Computed values

BeMgTe2 (Pna2_1, No. 33)
functional: r2SCAN
magnetic moment: 0.0 μB/atom

TmTe (Fm-3m)
functional: r2SCAN
density ρ: 8.87 g cm⁻³
energy relative to the most stable decomposition products: 46 meV per atom
density of states at the Fermi energy: 0.54 per eV per atom

TmWO7P (R-3m, No. 166)
functional: r2SCAN+rVV10
ΔH_f: -2.8 eV/atom

In8AgCr (P4/nmm, No. 129)
functional: r2SCAN
volume: 24 Å³/atom

phosphorus triiodide (P6_3, No. 173)
functional: r2SCAN
density ρ: 3.91 g cm⁻³
energy relative to the most stable decomposition products: 13 meV per atom
cohesive energy (E_coh): 1.87 eV/atom
experimental value: density 4.18 g/cm³ (hexagonal, X-ray density)

Rb5CsTe3 (Pnma, No. 62)
functional: PBEsol
density ρ: 3.72 g cm⁻³

AgZnAlO3 (P21/m)
functional: r2SCAN
volume: 11 Å³/atom

CuFe16Ti4Hf3 (P-43m, No. 215)
functional: r2SCAN
shear modulus of elasticity: 85 GPa
Young's modulus E: 215 GPa

Be4P2Te (I-4m2, No. 119)
functional: r2SCAN+rVV10
density ρ: 3.45 g cm⁻³
energy relative to the most stable decomposition products: 53 meV per atom
cohesive energy (E_coh): 3.91 eV/atom

In2Zr3B4 (P-3m1, No. 164)
functional: r2SCAN
ΔH_f: -0.8 eV/atom

AlSc3N4 (Cmc2_1, No. 36)
functional: r2SCAN
volume: 11 Å³/atom

ScCaCF (Pmmn, No. 59)
functional: r2SCAN
magnetic moment: 0.0 μB/atom